{"formula": "rhombohedral Ge3Si3N8", "sg": "R3", "case": "neutral N self-interstitial, 28-atom cell, μi = μi(pure element)", "xc": "GGA-PBEsol", "remark": "doubtful", "formation enthalpy [eV]": 3.5}
{"formula": "monoclinic LiBiSb7InTe14", "sg": "Pm", "xc": "PBE+D3(BJ)", "ρ_calc [g/cm^3]": 6.695, "average nearest-neighbor distance ⟨dNN⟩ [angstrom]": 2.984, "cell length a [angstrom]": 7.405, "b-axis lattice constant [angstrom]": 4.295, "c-axis length [angstrom]": 23.16, "lattice parameter β (conventional cell) [degrees]": 90.02}
{"formula": "orthorhombic W3GeSi5", "sg": "Fmm2", "case": "Si-site In (next to 1 Ge, 4 Si and 5 W), In doping level: 20%", "xc": "optB88-vdW", "DOS within ~0.4 eV of EF [states/eV per atom]": 0.290}
{"formula": "hexagonal La2Sn", "sg": "P63/mmc", "xc": "PET-MAD-S 1.6 (machine-learned potential)", "atomic volume [Å3/atom]": 32}
{"formula": "hexagonal Re2N(10-10)", "sg": "P63/mmc", "case": "thickness t = 4.9 Å", "xc": "GGA-PBE", "remark": "doubtful: it includes the strain energy of another functional's geometry", "surface formation energy [J/m²]": 1.8}
{"formula": "monoclinic hafnium germanate (HfGeO4)", "sg": "P2/c", "xc": "GGA-PBEsol", "average electron effective mass [m₀]": 0.55}
{"formula": "GeSi3", "sg": "P3m1", "case": "As substituting for Si (site 5 of 9), 1 in 27", "xc": "HSE", "calculated largest spacing between adjacent energy levels near the Fermi level [eV]": 0.702, "calculated gap between the highest occupied and lowest unoccupied levels [eV]": 0.000, "largest local magnetic moment (spin contribution) [μ_B]": 0.031}
{"formula": "monoclinic Sn2STe(010)", "sg": "Cm", "case": "thickness t = 6.4 Å", "xc": "GGA-PBEsol", "E_vac − E_VBM [eV]": 4.3}
{"formula": "monoclinic Ge3SiO8", "sg": "C2", "xc": "GGA-PBE", "cell length a [angstrom]": 7.205, "b-axis lattice constant [angstrom]": 7.196, "c-axis length [angstrom]": 7.203}
{"formula": "monoclinic Mo4S4SeTe3", "sg": "Pm", "case": "neutral Te vacancy (site 3 of 3), 24-atom cell, μi = μi(pure element)", "xc": "r²SCAN+D3(BJ)", "formation enthalpy [eV]": 2.4}
{"formula": "Sc3Hf3FeTe2", "sg": "Amm2", "xc": "r²SCAN", "DOS within ~0.4 eV of EF [states/eV per atom]": 0.792}
{"formula": "orthorhombic Ga3AlAs4", "sg": "Pmm2", "case": "neutral As antisite on the Ga site (site 1 of 2), 32-atom cell, μi = μi(pure element)", "xc": "PET-OMat-S (machine-learned potential)", "formation enthalpy [eV]": 1.9}
{"formula": "rhombohedral Au2In3Sn", "sg": "R3m", "case": "neutral Sn antisite on the In site (site 2 of 3), 24-atom cell, μi = μi(pure element)", "xc": "GGA-PBEsol", "formation enthalpy [eV]": 0.2}
{"formula": "tetragonal WGeSi(110)", "sg": "I4mm", "case": "thickness t = 9.2 Å", "xc": "PET-OMAD-S (machine-learned potential)", "surface formation energy [J/m²]": 1.9}
{"formula": "orthorhombic In3P2As(010)", "sg": "Imm2", "case": "thickness t = 18.9 Å", "xc": "HSE06@PBE", "E_vac − E_VBM [eV]": 5.4}
{"formula": "rhombohedral CdInAlO4", "sg": "R3m", "xc": "MACE-MPA-0+D3(BJ) (machine-learned potential)", "lowest zone-centre optic mode frequency (negative when imaginary) [cm-1]": 70.77}